First-principles data

Al3InP2As2 (Fmm2); GGA-PBE; D_calc: 3.613 g cm⁻³; average nearest-neighbor distance ⟨dNN⟩: 2.439 Å; lattice constant a: 8.083 Å; lattice constant b: 8.108 Å; lattice parameter c: 11.43 Å; average nearest-neighbor distance around In (CN = 4): 2.607 Å
YSc2Al3N6 (No. 10); GGA-PBEsol; D_calc: 4.415 g cm⁻³; average nearest-neighbor distance ⟨dNN⟩: 2.056 Å; lattice constant a: 5.478 Å; lattice constant b: 3.082 Å; lattice parameter c: 7.661 Å; ∠(a, c) of the conventional cell: 90.95 °
ZnCuCo4S8 (No. 216); GGA-PBE; D_calc: 4.726 g cm⁻³; average nearest-neighbor distance ⟨dNN⟩: 2.266 Å; lattice constant a: 9.557 Å; average nearest-neighbor distance around Cu (CN = 4): 2.296 Å; average nearest-neighbor distance around Zn (CN = 4): 2.323 Å
In5GaAs2PSb3 (Pm); GGA-PBEsol; D_calc: 5.514 g cm⁻³; average nearest-neighbor distance ⟨dNN⟩: 2.620 Å; lattice constant a: 7.618 Å; lattice constant b: 4.373 Å; lattice parameter c: 10.76 Å; ∠(a, c) of the conventional cell: 90.05 °
V4Co3Ni5Sn4 (No. 215); GGA-PBE; D_calc: 8.739 g cm⁻³; average nearest-neighbor distance ⟨dNN⟩: 2.578 Å; lattice constant a: 6.021 Å; average nearest-neighbor distance around Co (CN = 8): 2.602 Å; average nearest-neighbor distance around Ni (CN = 8): 2.611 Å
ScInGa2N4 (No. 10); GGA-PBEsol; D_calc: 6.922 g cm⁻³; average nearest-neighbor distance ⟨dNN⟩: 2.153 Å; lattice constant a: 5.360 Å; lattice constant b: 3.130 Å; lattice parameter c: 5.382 Å; ∠(a, c) of the conventional cell: 109.3 °
AlAg3 (Pm-3m); GGA-PBE; D_calc: 8.500 g cm⁻³; average nearest-neighbor distance ⟨dNN⟩: 2.893 Å; lattice constant a: 4.091 Å; average nearest-neighbor distance around Ag (CN = 12): 2.893 Å; average nearest-neighbor distance around Al (CN = 12): 2.893 Å; vs measured: AlAg3 (Mn type (cP20), P4332): density 8.7 g/cm³
Si6Ge5C (No. 5); GGA-PBEsol; D_calc: 3.976 g cm⁻³; average nearest-neighbor distance ⟨dNN⟩: 2.204 Å; lattice constant a: 5.339 Å; lattice constant b: 15.91 Å; lattice parameter c: 5.345 Å; ∠(a, c) of the conventional cell: 90.17 °
MgZnGeO4 (No. 74); GGA-PBE; D_calc: 5.072 g cm⁻³; average nearest-neighbor distance ⟨dNN⟩: 1.892 Å; lattice constant a: 5.908 Å; lattice constant b: 5.974 Å; lattice parameter c: 8.397 Å; average nearest-neighbor distance around Ge (CN = 4): 1.807 Å
ordered PbSe0.25S0.75 (No. 221); GGA-PBE; D_calc: 7.460 g cm⁻³; average nearest-neighbor distance ⟨dNN⟩: 3.034 Å; lattice constant a: 6.068 Å; average nearest-neighbor distance around S (CN = 6): 3.034 Å; average nearest-neighbor distance around Se (CN = 6): 3.034 Å
Li4H8O4BrCl3 (No. 6); GGA-PBEsol; D_calc: 2.138 g cm⁻³; average nearest-neighbor distance ⟨dNN⟩: 1.432 Å; lattice constant a: 5.408 Å; lattice constant b: 7.568 Å; lattice parameter c: 5.430 Å; ∠(a, c) of the conventional cell: 90.35 °
Sn4Si7Ge (No. 8); GGA-PBEsol; D_calc: 4.175 g cm⁻³; average nearest-neighbor distance ⟨dNN⟩: 2.442 Å; lattice constant a: 17.94 Å; lattice constant b: 4.112 Å; lattice parameter c: 8.242 Å; ∠(a, c) of the conventional cell: 103.3 °